r²SCAN + T-matrix and Boltzmann transport gives substitutional Pt on the Si site (Pt_{Si}) in zinc-blende SiC (charge +2, no free-carrier scattering, 1e20 defects/cm³) (remark: this method missed its lab check on dopants that give free carriers) a lattice thermal conductivity κL at 300 K in the mass-only approximation for defect scattering of 174 W m-1 K-1.